Computed values

[r²SCAN] an O vacancy with added NH near the interface of amorphous HfO2 on amorphous SiO2, 0.3 Å into the amorphous HfO2 from interface 1 (remark: one site in one model; a metastable level in HSE06; includes a wider rearrangement of the stack; the same calculation in HSE06 missed its lab check): transition level above valence band of amorphous HfO2 (-1/-2) = 3.11 eV
[TASK] interstitial O near the a-HfO2/a-Al2O3 interface, distance to interface 1 = 3.1 Å, in a-HfO2, local coordination 2 Hf + 1 O at q = +2, 3 Hf at q = -2 (remark: one site in one model; one charge is only metastable; the glass itself may hold the carrier; not converged with the cell's size; the same calculation in HSE06 missed its lab check): transition level above valence band of amorphous HfO2 (+2/+1) = -0.23 eV
[HSE06] nitrogen on the oxygen site near the interface of a-HfO2 on a-InGaZn4O7, site in the amorphous HfO2 film, 2.8 Å off interface 2, bonds to 3 hafnium and 1 zinc (remark: one site in one model; a metastable level; includes a wider rearrangement of the stack; not converged with the cell's size; this method missed its lab check): transition level above valence band of amorphous HfO2 (+4/+3) = 2.10 eV, transition level below conduction band of amorphous HfO2 (+4/+3) = 3.45 eV